Within r²SCAN on HSE06 geometries, a defect pair of Ga substituting for In and a native O interstitial in c-diindium trioxide (charge +1, spin 1/2, on the In site with 6 O at a mean 2.19 Å, about C1 symmetry, nucleus: In with 5 O at 2.07 to 2.20 Å, 2.96 Å from the atom with the most spin) is found to have a ¹¹⁵In nuclear quadrupole coupling constant of -132 MHz and an atomic spin population (Voronoi partitioning) of 0.003 electrons.